Relaxed structures from a DFT study of Mg on Si's site next to Si on C's site in SiC (P63mc); 4H polytype

They can include metastable forms, forms that only their symmetry keeps from distorting, and reference structures, such as a clean host or a free molecule. Many lattices were held, and may come from another functional. Learned potentials proposed many of the starting structures, and made any amorphous part.

A supercell with the defect (47 C, 1 Mg and 48 Si atoms, charge -1, net moment 1 μB), relaxed in r2SCAN:
96
Lattice="9.2337 5.3311 0 -9.2337 5.3311 0 0 5.3311 10.0772" pbc="T T T"
Si -1.539 2.662 1.715
C 1.623 2.666 1.884
C -6.151 5.327 1.887
C 3.075 5.327 1.887
C 6.114 5.254 1.89
C -3.119 5.405 1.889
C 0.043 5.407 1.889
C -4.615 7.995 1.892
C -1.538 8.001 1.892
C 1.539 7.996 1.892
C 4.535 7.996 1.884
C 0.042 10.586 1.889
Si 0.193 1.667 2.547
Si -4.617 4.441 2.516
Si 1.542 4.442 2.515
Si 4.591 4.41 2.519
Si -1.537 4.662 2.547
Si 5.965 6.996 2.548
Si -6.116 7.099 2.515
Si -3.087 7.147 2.526
Si 0.012 7.148 2.526
Si 3.042 7.099 2.515
Si 1.567 9.741 2.519
Si -1.538 9.769 2.526
C 1.541 4.437 4.409
C -1.537 4.477 4.433
C -6.148 7.099 4.409
C -3.074 7.12 4.429
C 0 7.12 4.429
C 3.074 7.099 4.409
C 6.127 7.095 4.428
C -4.624 9.766 4.416
C -1.537 9.775 4.428
C 1.549 9.766 4.415
C 4.618 9.768 4.409
C 0.032 12.426 4.428
Si -3.089 5.338 5.042
Si 0.014 5.339 5.042
Si 3.076 5.328 5.041
Si -7.68 7.995 5.045
Si -4.624 7.993 5.04
Si 1.548 7.993 5.04
Si 4.605 7.995 5.045
Si 7.696 7.999 4.997
Si -3.086 10.66 5.043
Si 0.01 10.66 5.042
Si 3.082 10.659 5.041
Si -1.538 8.002 5.083
C 0.022 5.319 6.91
C -4.64 7.99 6.91
C 1.564 7.99 6.91
C 4.612 7.999 6.922
C 6.135 10.649 6.91
C -6.155 10.662 6.928
C -3.083 10.682 6.91
C 0.006 10.683 6.909
C 3.078 10.663 6.927
C -1.539 13.329 6.901
C 1.544 13.33 6.922
C -1.538 7.999 6.998
Si -1.539 6.134 7.55
Si 1.54 6.222 7.562
Si -6.167 8.89 7.568
Si -3.157 8.931 7.554
Si 0.08 8.932 7.554
Si 3.088 8.89 7.568
Si 6.152 8.875 7.556
Si -4.624 11.562 7.564
Si -1.539 11.554 7.55
Si 1.546 11.562 7.564
Si 4.616 11.553 7.562
Si 0.003 14.206 7.556
C -1.539 5.97 9.381
Mg -1.538 8.002 9.396
C 6.143 8.845 9.448
C -3.3 9.015 9.382
C 0.223 9.016 9.379
C -1.538 11.547 9.447
C 0.012 14.178 9.448
C 1.531 6.226 9.454
C -6.198 8.895 9.455
C 3.119 8.895 9.454
C -4.645 11.586 9.452
C 1.569 11.587 9.452
C 4.625 11.556 9.454
Si -4.647 8.018 10.062
Si 1.57 8.018 10.061
Si 4.619 7.998 10.075
Si 6.159 10.624 10.062
Si -6.161 10.667 10.068
Si -3.11 10.682 10.061
Si 0.035 10.683 10.061
Si 3.086 10.667 10.068
Si -1.538 13.321 10.067
Si 1.538 13.329 10.075
Si -0.002 15.957 10.062

A supercell with the defect (47 C, 1 Mg and 48 Si atoms, charge -1, net moment 1 μB), relaxed in HSE06:
96
Lattice="9.2337 5.3311 0 -9.2337 5.3311 0 0 5.3311 10.0772" pbc="T T T"
Si -1.538 2.663 1.723
C 1.624 2.666 1.884
C -6.15 5.327 1.887
C 3.074 5.327 1.887
C 6.114 5.254 1.889
C -3.119 5.406 1.889
C 0.044 5.408 1.889
C -4.615 7.995 1.892
C -1.538 8.002 1.892
C 1.539 7.996 1.892
C 4.534 7.996 1.884
C 0.042 10.586 1.889
Si 0.198 1.664 2.549
Si -4.616 4.441 2.516
Si 1.542 4.441 2.515
Si 4.59 4.409 2.519
Si -1.537 4.667 2.55
Si 5.96 6.994 2.55
Si -6.115 7.099 2.515
Si -3.087 7.148 2.526
Si 0.012 7.149 2.526
Si 3.041 7.098 2.515
Si 1.568 9.741 2.519
Si -1.538 9.769 2.526
C 1.541 4.437 4.409
C -1.537 4.477 4.433
C -6.148 7.098 4.409
C -3.074 7.12 4.429
C -0.001 7.12 4.428
C 3.074 7.098 4.409
C 6.127 7.095 4.429
C -4.624 9.766 4.416
C -1.537 9.775 4.428
C 1.549 9.766 4.415
C 4.618 9.768 4.409
C 0.033 12.426 4.428
Si -3.089 5.338 5.041
Si 0.014 5.339 5.041
Si 3.076 5.328 5.041
Si -7.679 7.995 5.046
Si -4.624 7.993 5.039
Si 1.548 7.993 5.039
Si 4.604 7.995 5.046
Si 7.696 7.999 4.996
Si -3.086 10.66 5.042
Si 0.01 10.66 5.042
Si 3.082 10.659 5.041
Si -1.538 8.002 5.082
C 0.022 5.32 6.91
C -4.64 7.989 6.91
C 1.563 7.99 6.909
C 4.612 7.999 6.922
C 6.134 10.65 6.91
C -6.155 10.662 6.928
C -3.083 10.682 6.91
C 0.006 10.683 6.909
C 3.078 10.662 6.927
C -1.539 13.33 6.901
C 1.544 13.331 6.923
C -1.538 7.999 6.995
Si -1.54 6.134 7.549
Si 1.54 6.222 7.562
Si -6.166 8.89 7.568
Si -3.157 8.931 7.552
Si 0.079 8.932 7.552
Si 3.087 8.89 7.568
Si 6.153 8.875 7.556
Si -4.624 11.562 7.564
Si -1.539 11.555 7.55
Si 1.546 11.562 7.564
Si 4.615 11.553 7.562
Si 0.002 14.207 7.556
C -1.539 5.969 9.38
Mg -1.538 8.002 9.4
C 6.143 8.845 9.448
C -3.3 9.016 9.381
C 0.223 9.016 9.379
C -1.538 11.548 9.447
C 0.012 14.178 9.448
C 1.532 6.225 9.454
C -6.198 8.895 9.455
C 3.119 8.895 9.454
C -4.644 11.586 9.452
C 1.569 11.588 9.453
C 4.624 11.555 9.454
Si -4.648 8.017 10.061
Si 1.571 8.018 10.06
Si 4.619 7.998 10.075
Si 6.158 10.624 10.061
Si -6.16 10.666 10.068
Si -3.11 10.683 10.06
Si 0.035 10.684 10.06
Si 3.085 10.667 10.067
Si -1.538 13.322 10.067
Si 1.538 13.33 10.075
Si -0.001 15.956 10.061

A supercell with the defect (47 C, 1 Mg and 48 Si atoms, charge -1, net moment 1 μB), relaxed in PBEsol:
96
Lattice="9.2337 5.3311 0 -9.2337 5.3311 0 0 5.3311 10.0772" pbc="T T T"
Si 4.619 2.667 0.001
Si 1.538 7.999 0.001
Si -1.539 2.662 1.68
C 1.623 2.667 1.885
C -6.151 5.327 1.888
C 3.075 5.327 1.888
C 6.115 5.253 1.891
C -3.119 5.404 1.89
C 0.045 5.407 1.89
C -4.615 7.994 1.893
C -1.538 8.001 1.892
C 1.539 7.996 1.893
C 4.535 7.997 1.885
C 0.041 10.586 1.891
Si 0.19 1.669 2.548
Si -4.616 4.44 2.516
Si 1.541 4.441 2.515
Si 4.589 4.41 2.521
Si -1.536 4.658 2.549
Si 5.968 6.998 2.55
Si -6.116 7.098 2.516
Si -3.086 7.148 2.528
Si 0.011 7.149 2.528
Si 3.042 7.097 2.517
Si 1.569 9.741 2.521
Si -1.538 9.77 2.527
C 1.542 4.437 4.409
C -1.537 4.475 4.433
C -6.149 7.098 4.409
C -3.073 7.12 4.429
C -0.001 7.12 4.429
C 3.076 7.098 4.409
C 6.129 7.097 4.428
C -4.623 9.766 4.417
C -1.537 9.774 4.427
C 1.549 9.767 4.416
C 4.618 9.768 4.409
C 0.031 12.428 4.428
Si -3.09 5.338 5.04
Si 0.015 5.339 5.04
Si 3.076 5.328 5.043
Si -7.68 7.996 5.046
Si -4.624 7.992 5.038
Si 1.549 7.992 5.038
Si 4.605 7.995 5.046
Si 7.696 7.999 4.994
Si -3.085 10.662 5.041
Si 0.01 10.661 5.04
Si 3.082 10.659 5.042
Si -1.538 8.002 5.083
C 0.024 5.319 6.91
C -4.641 7.988 6.91
C 1.565 7.988 6.909
C 4.612 7.999 6.923
C 6.133 10.649 6.91
C -6.155 10.662 6.93
C -3.082 10.685 6.909
C 0.005 10.685 6.908
C 3.077 10.662 6.929
C -1.539 13.33 6.9
C 1.543 13.331 6.924
C -1.538 7.999 6.996
Si -1.54 6.133 7.543
Si -3.159 8.932 7.546
Si 0.081 8.933 7.546
Si 1.541 6.222 7.564
Si -6.166 8.89 7.57
Si 3.086 8.89 7.57
Si 6.153 8.875 7.558
Si -4.624 11.562 7.566
Si -1.539 11.556 7.551
Si 1.545 11.562 7.566
Si 4.615 11.552 7.564
Si 0.001 14.207 7.558
C -1.539 5.966 9.38
Mg -1.538 8.003 9.372
C 6.144 8.845 9.449
C -3.304 9.018 9.38
C 0.226 9.018 9.377
C -1.537 11.548 9.448
C 0.012 14.179 9.449
C 1.532 6.225 9.456
C -6.197 8.895 9.457
C 3.118 8.895 9.456
C -4.644 11.585 9.454
C 1.569 11.587 9.454
C 4.624 11.555 9.456
Si -4.649 8.015 10.065
Si 1.571 8.015 10.064
Si 6.155 10.623 10.066
Si -6.158 10.666 10.069
Si -3.108 10.685 10.064
Si 0.034 10.686 10.064
Si 3.084 10.666 10.069
Si -1.538 13.323 10.069
Si 0.002 15.957 10.066

A supercell with the defect (47 C, 1 Mg and 48 Si atoms, charge -1, net moment 1 μB), relaxed in RPBE:
96
Lattice="9.2337 5.3311 0 -9.2337 5.3311 0 0 5.3311 10.0772" pbc="T T T"
Si 4.619 2.667 0
Si 1.538 7.999 0
Si -1.538 2.663 1.687
C 1.623 2.667 1.884
C -6.151 5.327 1.888
C 3.075 5.327 1.887
C 6.115 5.254 1.891
C -3.119 5.404 1.89
C 0.045 5.407 1.889
C -4.615 7.994 1.893
C -1.538 8.001 1.892
C 1.539 7.995 1.893
C 4.535 7.997 1.885
C 0.04 10.586 1.89
Si 0.189 1.669 2.547
Si -4.616 4.44 2.516
Si 1.541 4.441 2.516
Si 4.589 4.411 2.521
Si -1.536 4.658 2.548
Si 5.969 6.998 2.549
Si -6.116 7.098 2.517
Si -3.086 7.148 2.528
Si 0.011 7.149 2.529
Si 3.042 7.097 2.517
Si 1.568 9.742 2.521
Si -1.538 9.77 2.527
C 1.542 4.437 4.408
C -1.537 4.475 4.433
C -6.149 7.098 4.409
C -3.073 7.12 4.429
C -0.002 7.12 4.429
C 3.075 7.098 4.409
C 6.129 7.097 4.427
C -4.624 9.767 4.417
C -1.537 9.774 4.427
C 1.549 9.767 4.416
C 4.618 9.768 4.409
C 0.03 12.428 4.428
Si -3.089 5.338 5.04
Si 0.014 5.339 5.04
Si 3.076 5.328 5.043
Si -7.68 7.996 5.045
Si -4.624 7.993 5.038
Si 1.549 7.992 5.038
Si 4.605 7.995 5.046
Si 7.696 7.999 4.993
Si -3.085 10.661 5.04
Si 0.01 10.661 5.04
Si 3.082 10.659 5.042
Si -1.538 8.003 5.083
C 0.023 5.319 6.91
C -4.641 7.988 6.91
C 1.564 7.988 6.909
C 4.612 7.999 6.923
C 6.133 10.649 6.91
C -6.155 10.662 6.929
C -3.082 10.684 6.909
C 0.005 10.685 6.908
C 3.077 10.662 6.928
C -1.539 13.33 6.9
C 1.543 13.331 6.924
C -1.538 7.999 6.996
Si -1.54 6.133 7.544
Si -3.158 8.932 7.548
Si 0.081 8.933 7.548
Si 1.54 6.222 7.564
Si -6.166 8.89 7.57
Si 3.086 8.89 7.57
Si 6.153 8.875 7.557
Si -4.623 11.562 7.565
Si -1.539 11.556 7.551
Si 1.545 11.562 7.566
Si 4.615 11.552 7.564
Si 0.001 14.207 7.557
C -1.539 5.967 9.381
Mg -1.538 8.003 9.381
C 6.144 8.845 9.449
C -3.303 9.017 9.381
C 0.225 9.017 9.379
C -1.538 11.547 9.448
C 0.012 14.179 9.449
C 1.531 6.225 9.456
C -6.197 8.895 9.456
C 3.118 8.895 9.456
C -4.644 11.585 9.453
C 1.569 11.587 9.454
C 4.625 11.555 9.455
Si -4.648 8.015 10.065
Si 1.571 8.015 10.064
Si 6.156 10.624 10.066
Si -6.159 10.666 10.069
Si -3.108 10.685 10.064
Si 0.033 10.686 10.063
Si 3.084 10.666 10.069
Si -1.538 13.322 10.068
Si 0.001 15.957 10.066
